Calculated properties

B4 Bi1 P1 Sb2 in R3m was studied in DFT (PBEsol), where its B_0 equals 108 GPa.
C2 Cu1 Li1 V4 in P-6m2 was studied in DFT (PBEsol), where its B_0 equals 117 GPa.
ordered Sr0.5Ca0.5S in R-3m was studied in DFT (PBEsol), where its B_0 equals 57 GPa.
Within DFT (LDA), Al2 As1 Cu1 Se2 in I-4m2 is found to have a B_0 of 78 GPa.
Within vdW-DF-cx, Mg3HgS4 in P-43m is found to have a B_0 of 55 GPa.
Pd8 Zn1 in I4/mmm was studied in GFN1-xTB (tight binding), where its B_0 equals 121 GPa.
Within DFT (PBEsol), Al8 Hg1 Pt3 in Pm-3m is found to have a B_0 of 120 GPa.
Cu1 Ir1 Mg4 in I422 was studied in hybrid DFT (HSE06), where its B_0 equals 69 GPa.
Within DFT (PBEsol), ordered PtGe0.5Si0.5 in Cm is found to have a B_0 of 164 GPa.
As1 N1 Sr6 in C2/m was studied in PET-MAD-S 1.6 (machine-learned potential), where its B_0 equals 20 GPa.
Within DFT (LDA), ordered KNaSe0.5Te0.5 in P4mm is found to have a B_0 of 24 GPa.
Within DFT (PBEsol), RbMgAsBr3Cl3 in P1 is found to have a B_0 of 16 GPa.